Simulation summary

Compound & Symmetry & System & Functional & Remark & Result \\
\hline
orthorhombic AlGa$_2$Ho$_4$Si$_2$ & Amm2 & - & r²SCAN & 4f moments left out; the magnetic order is undecided & largest atomic moment 0.06 μB; magnetisation 0.02 T; size of the spin polarisation at Fermi level 20 % \\
cubic MnCs$_2$Cl$_6$ & Fm$\bar{3}$m & element: Mn & r²SCAN+U+V (U and V by linear response) & - & largest moment of an atom by r2SCAN+U+V 3.72 μB \\
monoclinic MgAg$_4$CaO$_4$ & C2 & - & r²SCAN & - & calculated least direct gap 1.32 eV \\
rhombohedral GaSc$_3$O$_4$ & R3 & - & r²SCAN & - & largest atomic moment 0.15 μB; magnetisation 0.01 T; size of the spin polarisation at Fermi level 2 % \\
tetragonal CrKSb & P4/nmm & - & r²SCAN+rVV10 & - & bulk modulus 28 GPa \\
Fe3VO6 & Ibca & - & r²SCAN+U & - & density 5.00 g/cm³; energy above competing phases 34 meV/atom \\
Ti7Mn8AlH2 & P4/mmm & - & r²SCAN & the magnetic order is undecided & magnetic moment 0.62 μB per atom \\
triclinic Cu$_7$Ge$_8$Sb$_5$S$_{24}$ & P1 & - & HSE & - & calculated least direct gap 1.74 eV; calculated band gap with spin-orbit coupling 1.69 eV \\
CuSeS3 & P21 & - & r²SCAN+rVV10 & - & formation energy 0.04 eV per atom \\
trigonal Ti$_4$B$_2$C$_3$ & P$\bar{3}$m1 & non-spin-polarized & r²SCAN & - & bulk modulus 256 GPa \\
cubic RuMn$_3$Nb$_{12}$ & Pm$\bar{3}$m & (210)-oriented surface & r²SCAN & - & surface energy 2.47 J/m² \\
LiMg2Cr8GaC4 & Ama2 & - & r²SCAN & - & largest atomic moment 2.07 μB; magnetisation 0.00 T; size of the spin polarisation at Fermi level 0.00 %; lead of parallel spins over the best other order -95 meV per magnetic atom \\
Na2Fe2F7 & Imma & - & r²SCAN+U & - & gain of a spin spiral over the lowest collinear order 0.0 meV per magnetic atom; share of a twist's cost that competing couplings take away 50 %; angle from collinear of the spiral's nearest spins that turn 0.00 °; twist of the spin spiral 0 ° per nm \\
TlF2 & R-3m & - & r²SCAN & - & magnetic moment 0.00 μB per atom \\
B26P3 & P-1 & - & r²SCAN & - & shear modulus 197 GPa; Young's modulus 449 GPa \\
NiPd2 & P-3m1 & - & r²SCAN+rVV10 & - & density 11.02 g/cm³; cohesive energy 4.61 eV/atom; states at Fermi level 0.538 per eV per atom \\